DFT results

revTPSS run on TiRe2 [P63/mmc] finished: average DOS within approximately ±0.4 eV of the Fermi level = 1.092 states/eV per atom
RPBE run on hcp Mg [P63/mmc] finished: average DOS within approximately ±0.4 eV of the Fermi level = 0.393 states/eV per atom
rev-vdW-DF2 run on TaW₃S₆Te₂ [P3m1], antimony atom occupying a tellurium lattice site (next to 3 W), 25% Sb doping (remark: doubtful) finished: average DOS within approximately ±0.4 eV of the Fermi level = 0.313 states/eV per atom
DFT-PBEsol run on Fe₆Co₃PdNi₂ [Cmmm], neutral nickel-on-iron antisite (next to 4 Co, 4 Fe and 4 Ni), supercell of 24 atoms finished: average DOS within approximately ±0.4 eV of the Fermi level = 0.990 states/eV per atom, spin polarization P close to the Fermi level = -41.88 %, total magnetization of the cell = 41.92 μB, maximum local spin moment = 2.675 μB